Simulation summary

formula, symmetry, theory, result
InCrSn2Cl8, P-1, r2SCAN+U+rVV10, effective DOS Nv (T = 300 K) 3.9e+20 cm^-3; E(VB) − E(VB−1) in the spin channel of the valence-band maximum 0.22 eV; depth of the opposite-spin valence-band top below the VBM 0.01 eV
Pt₅GaSi (platinum gallium silicide), #123, r²SCAN, density of states at the Fermi level 0.45 per eV per atom